HISS gives a Si dangling bond (backed by two O and one Si) with added S near the interface of SiO2 on Si(110) (distance from interface 1 into the amorphous SiO2: 1.4 Å) (remark: one site in one model; the site was built around H, so may be tight; a lower structure may be missing; the passivant also bonds to other atoms; not checked against measurements) a passivation reaction energy (negative if exothermic) exchanging atoms with orthorhombic S8 (Fermi level at mid-gap of Si) of -0.88 eV and a passivation energy using H2S, liberating H2, negative when exothermic, with EF at gap centre of Si of -0.38 eV.